Simulation summary

- one N atom replacing one O atom in amorphous In-Ga-Zn oxide (In:Ga:Zn atomic ratio 3:2:1), at the oxygen site bound to gallium at 1.86 and 1.95 Å and to indium at 2.15 Å before defect formation: r2SCAN meta-GGA (remark: a learned potential made the glass; not checked against measurements, and a related check on crystals missed; a single hole may be bound too weakly; one site in one model) effective electron–electron correlation energy U 0.35 eV